First-principles data

[HSE06 on r2SCAN geometries] a-InGaZnO4 at a low density of 5.24 g/cm³, O atom (bonded to 2 Ga and 2 Zn; 2.83 Å from the defect) at an O vacancy holding two H (charge 0; as two H on metals; the missing O was bonded to 2 Ga and 1 Zn; nearest metals Zn at 1.7 Å, Ga at 2.0 Å, Ga at 2.7 Å, Zn at 2.8 Å and Zn at 3.5 Å) (remark: such values missed their lab check; a learned potential made the glass; includes a lasting rearrangement of the glass): electric quadrupole coupling constant C_Q of the O-17 nucleus = 2.57 MHz